Computed values

r2SCAN + spin-orbit coupling + Boltzmann transport with a constant relaxation time gives LuCu5 in F-43m, No. 216 (r²SCAN geometry) (remark: the same calculation in r2SCAN missed its lab check on Hall coefficients for a constant mean free path) an ordinary low-field Hall coefficient RH at 295 K (negative for electrons) of 1.81 ×10⁻¹⁰ m³/C.

r2SCAN + spin-orbit coupling + Boltzmann transport with a constant mean free path predicts that Ag2ScAl in Fm-3m, No. 225 (r²SCAN geometry) (remark: the same calculation in r2SCAN missed its lab check) has an ordinary low-field Hall coefficient RH at 295 K (negative for electrons) of 2.76 ×10⁻¹⁰ m³/C.

RPBE + Boltzmann transport with electron-phonon scattering gives Pd3Pb in Pm-3m, No. 221 (remark: the same calculation in r2SCAN missed its lab check on Hall coefficients for a constant mean free path) an ordinary low-field Hall coefficient RH at 295 K (negative for electrons) of 28.8 ×10⁻¹⁰ m³/C and a phonon-limited Hall mobility μH at 295 K of 94 cm2/V·s.

LAK + Boltzmann transport with a constant mean free path gives CsCl-type LuCd in Pm-3m, No. 221 (r²SCAN geometry) (remark: the same calculation in r2SCAN missed its lab check; the mean Hall coefficient's sign depends on the scattering that is assumed) an ordinary low-field Hall coefficient RH at 295 K (negative for electrons) of 1.19 ×10⁻¹⁰ m³/C.

r2SCAN + Boltzmann transport with a constant relaxation time predicts that Pd5HgP in P4/mmm, No. 123 (r²SCAN geometry) (remark: this method missed its lab check on Hall coefficients for a constant mean free path; the mean Hall coefficient's sign depends on the scattering that is assumed) has an ordinary low-field Hall coefficient RH for B ∥ a at 295 K (negative for electrons) of 0.352 ×10⁻¹⁰ m³/C, a weak-field ordinary Hall constant at 295 K for a c-axis field (positive if hole-like) of -1.57 ×10⁻¹⁰ m³/C and a directionally averaged low-field Hall coefficient R0 at T = 295 K of -0.290 ×10⁻¹⁰ m³/C.

LAK + Boltzmann transport with a constant relaxation time predicts that α-MoSi2 in I4/mmm (r2SCAN structure) (remark: the same calculation in r2SCAN missed its lab check on Hall coefficients for a constant mean free path) has an ordinary low-field Hall coefficient RH for B ∥ a at 295 K (negative for electrons) of -10.7 ×10⁻¹⁰ m³/C, a weak-field ordinary Hall constant at 295 K for a c-axis field (positive if hole-like) of 62.4 ×10⁻¹⁰ m³/C and a directionally averaged low-field Hall coefficient R0 at T = 295 K of 13.6 ×10⁻¹⁰ m³/C.

HSE06 + Boltzmann transport with a constant relaxation time predicts that LiHg3 in P63/mmc (r2SCAN structure) (remark: the same calculation in r2SCAN missed its lab check on Hall coefficients for a constant mean free path) has an ordinary low-field Hall coefficient RH for B ∥ a at 295 K (negative for electrons) of -1.18 ×10⁻¹⁰ m³/C, a weak-field ordinary Hall constant at 295 K for a c-axis field (positive if hole-like) of -1.04 ×10⁻¹⁰ m³/C and a directionally averaged low-field Hall coefficient R0 at T = 295 K of -1.13 ×10⁻¹⁰ m³/C.

PBEsol + Boltzmann transport with a constant mean free path predicts that YPd2O4 in I4_1/a, No. 88 (r²SCAN geometry) (remark: the same calculation in r2SCAN missed its lab check; the mean Hall coefficient's sign depends on the scattering that is assumed; so anisotropic that a polycrystal's value can lie far from the mean) has an ordinary low-field Hall coefficient RH for B ∥ a at 295 K (negative for electrons) of 6.13 ×10⁻¹⁰ m³/C, a weak-field ordinary Hall constant at 295 K for a c-axis field (positive if hole-like) of 1.49 ×10⁻¹⁰ m³/C and a directionally averaged low-field Hall coefficient R0 at T = 295 K of 4.58 ×10⁻¹⁰ m³/C.

LAK + Boltzmann transport with a constant relaxation time gives α-Ti in P63/mmc (r2SCAN structure) (remark: the same calculation in r2SCAN missed its lab check on Hall coefficients for a constant mean free path; the lattice has imaginary phonons at 295 K in one or more functionals) an ordinary low-field Hall coefficient RH for B ∥ a at 295 K (negative for electrons) of -1.72 ×10⁻¹⁰ m³/C, a weak-field ordinary Hall constant at 295 K for a c-axis field (positive if hole-like) of 0.391 ×10⁻¹⁰ m³/C and a directionally averaged low-field Hall coefficient R0 at T = 295 K of -1.02 ×10⁻¹⁰ m³/C.

r2SCAN + Boltzmann transport with a constant relaxation time predicts that La7Rh3 in P6_3mc, No. 186 (r²SCAN geometry) (remark: this method missed its lab check on Hall coefficients for a constant mean free path) has an ordinary low-field Hall coefficient RH for B ∥ a at 295 K (negative for electrons) of 3.49 ×10⁻¹⁰ m³/C, a weak-field ordinary Hall constant at 295 K for a c-axis field (positive if hole-like) of -0.046 ×10⁻¹⁰ m³/C and a directionally averaged low-field Hall coefficient R0 at T = 295 K of 2.31 ×10⁻¹⁰ m³/C.

HSE06 + Boltzmann transport with a constant relaxation time gives KZrS2 in R-3m, No. 166 (r²SCAN geometry) (remark: the same calculation in r2SCAN missed its lab check on Hall coefficients for a constant mean free path; the lattice has imaginary phonons at 295 K in one or more functionals; so anisotropic that a polycrystal's value can lie far from the mean; numerically unsure, as it hardly conducts in one direction) an ordinary low-field Hall coefficient RH for B ∥ a at 295 K (negative for electrons) of -4.10 ×10⁻¹⁰ m³/C, a weak-field ordinary Hall constant at 295 K for a c-axis field (positive if hole-like) of -3.22 ×10⁻¹⁰ m³/C and a directionally averaged low-field Hall coefficient R0 at T = 295 K of -3.81 ×10⁻¹⁰ m³/C.

r2SCAN + spin-orbit coupling + Boltzmann transport with a constant relaxation time predicts that CaPd2Si2 in I4/mmm, No. 139 (r²SCAN geometry) (remark: the same calculation in r2SCAN missed its lab check on Hall coefficients for a constant mean free path; a component's sign depends on the scattering that is assumed) has an ordinary low-field Hall coefficient RH for B ∥ a at 295 K (negative for electrons) of 1.16 ×10⁻¹⁰ m³/C, a weak-field ordinary Hall constant at 295 K for a c-axis field (positive if hole-like) of -0.315 ×10⁻¹⁰ m³/C and a directionally averaged low-field Hall coefficient R0 at T = 295 K of 0.667 ×10⁻¹⁰ m³/C.

LAK + Boltzmann transport with a constant mean free path gives HfNiSi in Pnma, No. 62 (DFT-r2SCAN optimised structure, b0 < a0 < c0) (remark: the same calculation in r2SCAN missed its lab check; a component's sign depends on the scattering that is assumed) an ordinary low-field Hall coefficient RH for B ∥ a at 295 K (negative for electrons) of -188 ×10⁻¹⁰ m³/C, a 295 K ordinary Hall coeff. (low field, B along b, − for electrons, + for holes) of 13.1 ×10⁻¹⁰ m³/C, a weak-field ordinary Hall constant at 295 K for a c-axis field (positive if hole-like) of 68.1 ×10⁻¹⁰ m³/C and a directionally averaged low-field Hall coefficient R0 at T = 295 K of -35.6 ×10⁻¹⁰ m³/C.

r2SCAN + Boltzmann transport with a constant relaxation time gives YCoIn5 in P4/mmm, No. 123 (r²SCAN geometry) (remark: this method missed its lab check on Hall coefficients for a constant mean free path) an ordinary low-field Hall coefficient RH for B ∥ a at 295 K (negative for electrons) of 1.73 ×10⁻¹⁰ m³/C, a weak-field ordinary Hall constant at 295 K for a c-axis field (positive if hole-like) of -3.56 ×10⁻¹⁰ m³/C and a directionally averaged low-field Hall coefficient R0 at T = 295 K of -0.031 ×10⁻¹⁰ m³/C.

PBEsol + Boltzmann transport with a constant relaxation time gives C15 ScIr2 in Fd-3m, No. 227 (r²SCAN geometry) (remark: the same calculation in r2SCAN missed its lab check on Hall coefficients for a constant mean free path; the lattice has imaginary phonons at 295 K in one or more functionals; the mean Hall coefficient's sign depends on the scattering that is assumed) an ordinary low-field Hall coefficient RH at 295 K (negative for electrons) of -5.27 ×10⁻¹⁰ m³/C.

PBEsol + Boltzmann transport with a constant relaxation time predicts that NiCuSb2 in P-3m1, No. 164 (r²SCAN geometry) (remark: the same calculation in r2SCAN missed its lab check on Hall coefficients for a constant mean free path; the mean Hall coefficient's sign depends on the scattering that is assumed) has an ordinary low-field Hall coefficient RH for B ∥ a at 295 K (negative for electrons) of -0.473 ×10⁻¹⁰ m³/C, a weak-field ordinary Hall constant at 295 K for a c-axis field (positive if hole-like) of 0.332 ×10⁻¹⁰ m³/C and a directionally averaged low-field Hall coefficient R0 at T = 295 K of -0.204 ×10⁻¹⁰ m³/C.

PBEsol + Boltzmann transport with a constant mean free path gives B1 TaC (r²SCAN geometry) (remark: the same calculation in r2SCAN missed its lab check) an ordinary low-field Hall coefficient RH at 295 K (negative for electrons) of -0.941 ×10⁻¹⁰ m³/C.

PBEsol + Boltzmann transport with a constant mean free path gives LuRuGe in Pnma, No. 62 (DFT-r2SCAN optimised structure, b0 < a0 < c0) (remark: the same calculation in r2SCAN missed its lab check; so anisotropic that a polycrystal's value can lie far from the mean) an ordinary low-field Hall coefficient RH for B ∥ a at 295 K (negative for electrons) of 3.89 ×10⁻¹⁰ m³/C, a 295 K ordinary Hall coeff. (low field, B along b, − for electrons, + for holes) of 5.67 ×10⁻¹⁰ m³/C, a weak-field ordinary Hall constant at 295 K for a c-axis field (positive if hole-like) of 5.09 ×10⁻¹⁰ m³/C and a directionally averaged low-field Hall coefficient R0 at T = 295 K of 4.88 ×10⁻¹⁰ m³/C.

r2SCAN + Boltzmann transport with a constant mean free path predicts that HfNiGa in P-62m, No. 189 (r²SCAN geometry) (remark: this method missed its lab check; may not be converged; so anisotropic that a polycrystal's value can lie far from the mean; numerically unsure, as it hardly conducts in one direction) has an ordinary low-field Hall coefficient RH for B ∥ a at 295 K (negative for electrons) of 0.790 ×10⁻¹⁰ m³/C, a weak-field ordinary Hall constant at 295 K for a c-axis field (positive if hole-like) of 55.4 ×10⁻¹⁰ m³/C and a directionally averaged low-field Hall coefficient R0 at T = 295 K of 19.0 ×10⁻¹⁰ m³/C.

PBEsol + Boltzmann transport with a constant relaxation time predicts that Mg3Pd in P63/mmc (r2SCAN structure) (remark: the same calculation in r2SCAN missed its lab check on Hall coefficients for a constant mean free path; a component's sign depends on the scattering that is assumed) has an ordinary low-field Hall coefficient RH for B ∥ a at 295 K (negative for electrons) of 0.152 ×10⁻¹⁰ m³/C, a weak-field ordinary Hall constant at 295 K for a c-axis field (positive if hole-like) of 1.09 ×10⁻¹⁰ m³/C and a directionally averaged low-field Hall coefficient R0 at T = 295 K of 0.465 ×10⁻¹⁰ m³/C.

PBEsol + Boltzmann transport with electron-phonon scattering predicts that CaSn in Cmcm, No. 63 (c < a < b setting) (remark: the same calculation in r2SCAN missed its lab check on Hall coefficients for a constant mean free path) has an ordinary low-field Hall coefficient RH for B ∥ a at 295 K (negative for electrons) of -10.6 ×10⁻¹⁰ m³/C, a 295 K ordinary Hall coeff. (low field, B along b, − for electrons, + for holes) of 5.14 ×10⁻¹⁰ m³/C, a weak-field ordinary Hall constant at 295 K for a c-axis field (positive if hole-like) of -0.377 ×10⁻¹⁰ m³/C, a directionally averaged low-field Hall coefficient R0 at T = 295 K of -1.94 ×10⁻¹⁰ m³/C and a lattice-scattering-limited Hall mobility at 295 K based on averages over directions of 5.0 cm2/V·s.

r2SCAN + spin-orbit coupling + Boltzmann transport with a constant mean free path gives D023-ZrGa3 in I4/mmm, No. 139 (r²SCAN geometry) (remark: the same calculation in r2SCAN missed its lab check; so anisotropic that a polycrystal's value can lie far from the mean) an ordinary low-field Hall coefficient RH for B ∥ a at 295 K (negative for electrons) of -1.38 ×10⁻¹⁰ m³/C, a weak-field ordinary Hall constant at 295 K for a c-axis field (positive if hole-like) of -0.573 ×10⁻¹⁰ m³/C and a directionally averaged low-field Hall coefficient R0 at T = 295 K of -1.11 ×10⁻¹⁰ m³/C.

HSE06 + Boltzmann transport with a constant mean free path predicts that alpha-LiBi (r²SCAN geometry) (remark: the same calculation in r2SCAN missed its lab check; a component's sign depends on the scattering that is assumed; so anisotropic that a polycrystal's value can lie far from the mean) has an ordinary low-field Hall coefficient RH for B ∥ a at 295 K (negative for electrons) of 1.48 ×10⁻¹⁰ m³/C, a weak-field ordinary Hall constant at 295 K for a c-axis field (positive if hole-like) of -0.387 ×10⁻¹⁰ m³/C and a directionally averaged low-field Hall coefficient R0 at T = 295 K of 0.854 ×10⁻¹⁰ m³/C.

r2SCAN + spin-orbit coupling + Boltzmann transport with a constant mean free path gives OsGe2 in C2/m (r2SCAN structure, axes b < c < a) (remark: the same calculation in r2SCAN missed its lab check; its Fermi surface is small, so slight doping could change this greatly; it has a gap, or nearly one, in some functional, so may be no metal; a component's sign depends on the scattering that is assumed; so anisotropic that a polycrystal's value can lie far from the mean) a directionally averaged low-field Hall coefficient R0 at T = 295 K of 12.0 ×10⁻¹⁰ m³/C.

PBEsol + Boltzmann transport with electron-phonon scattering predicts that B2 MgTl (remark: the same calculation in r2SCAN missed its lab check on Hall coefficients for a constant mean free path; may not be converged) has an ordinary low-field Hall coefficient RH at 295 K (negative for electrons) of -0.079 ×10⁻¹⁰ m³/C and a phonon-limited Hall mobility μH at 295 K of 0.87 cm2/V·s.

r2SCAN + spin-orbit coupling + Boltzmann transport with a constant mean free path gives Ca5Pt2 in C2/c (r2SCAN structure, axes b < c < a) (remark: the same calculation in r2SCAN missed its lab check) a directionally averaged low-field Hall coefficient R0 at T = 295 K of -3.05 ×10⁻¹⁰ m³/C.

r2SCAN + Boltzmann transport with a constant relaxation time predicts that Pd5TlP in P4/mmm, No. 123 (r²SCAN geometry) (remark: this method missed its lab check on Hall coefficients for a constant mean free path; the mean Hall coefficient's sign depends on the scattering that is assumed) has an ordinary low-field Hall coefficient RH for B ∥ a at 295 K (negative for electrons) of 1.54 ×10⁻¹⁰ m³/C, a weak-field ordinary Hall constant at 295 K for a c-axis field (positive if hole-like) of 4.04 ×10⁻¹⁰ m³/C and a directionally averaged low-field Hall coefficient R0 at T = 295 K of 2.38 ×10⁻¹⁰ m³/C.

r2SCAN + Boltzmann transport with a constant mean free path gives LiLuSn in P63mc (r2SCAN structure) (remark: this method missed its lab check; a component's sign depends on the scattering that is assumed; the bands' parts of the mean Hall coefficient nearly cancel, so unequal scattering could change even its sign) an ordinary low-field Hall coefficient RH for B ∥ a at 295 K (negative for electrons) of -1.69 ×10⁻¹⁰ m³/C, a weak-field ordinary Hall constant at 295 K for a c-axis field (positive if hole-like) of 5.30 ×10⁻¹⁰ m³/C and a directionally averaged low-field Hall coefficient R0 at T = 295 K of 0.641 ×10⁻¹⁰ m³/C.

r2SCAN + Boltzmann transport with a constant mean free path gives Ti3B4 in Immm, No. 71 (r2SCAN-relaxed structure, a < b < c) (remark: this method missed its lab check; so anisotropic that a polycrystal's value can lie far from the mean) an ordinary low-field Hall coefficient RH for B ∥ a at 295 K (negative for electrons) of 3.71 ×10⁻¹⁰ m³/C, a 295 K ordinary Hall coeff. (low field, B along b, − for electrons, + for holes) of 0.934 ×10⁻¹⁰ m³/C, a weak-field ordinary Hall constant at 295 K for a c-axis field (positive if hole-like) of -0.561 ×10⁻¹⁰ m³/C and a directionally averaged low-field Hall coefficient R0 at T = 295 K of 1.36 ×10⁻¹⁰ m³/C.

HSE06 + Boltzmann transport with a constant mean free path predicts that Mg2TiIr5B2 in P4/mbm, No. 127 (r²SCAN geometry) (remark: the same calculation in r2SCAN missed its lab check; the mean Hall coefficient's sign depends on the scattering that is assumed; so anisotropic that a polycrystal's value can lie far from the mean) has an ordinary low-field Hall coefficient RH for B ∥ a at 295 K (negative for electrons) of 6.65 ×10⁻¹⁰ m³/C, a weak-field ordinary Hall constant at 295 K for a c-axis field (positive if hole-like) of -9.78 ×10⁻¹⁰ m³/C and a directionally averaged low-field Hall coefficient R0 at T = 295 K of 1.17 ×10⁻¹⁰ m³/C.

PBEsol + Boltzmann transport with a constant relaxation time predicts that LuCu2Si2 in I4/mmm, No. 139 (r²SCAN geometry) (remark: the same calculation in r2SCAN missed its lab check on Hall coefficients for a constant mean free path) has an ordinary low-field Hall coefficient RH for B ∥ a at 295 K (negative for electrons) of 1.48 ×10⁻¹⁰ m³/C, a weak-field ordinary Hall constant at 295 K for a c-axis field (positive if hole-like) of 0.451 ×10⁻¹⁰ m³/C and a directionally averaged low-field Hall coefficient R0 at T = 295 K of 1.14 ×10⁻¹⁰ m³/C.

PBEsol + Boltzmann transport with a constant mean free path predicts that BaNi2Si2 in Cmcm, No. 63 (DFT-r2SCAN optimised structure, b0 < a0 < c0) (remark: the same calculation in r2SCAN missed its lab check; the mean Hall coefficient's sign depends on the scattering that is assumed) has an ordinary low-field Hall coefficient RH for B ∥ a at 295 K (negative for electrons) of -0.759 ×10⁻¹⁰ m³/C, a 295 K ordinary Hall coeff. (low field, B along b, − for electrons, + for holes) of 4.36 ×10⁻¹⁰ m³/C, a weak-field ordinary Hall constant at 295 K for a c-axis field (positive if hole-like) of -6.04 ×10⁻¹⁰ m³/C and a directionally averaged low-field Hall coefficient R0 at T = 295 K of -0.814 ×10⁻¹⁰ m³/C.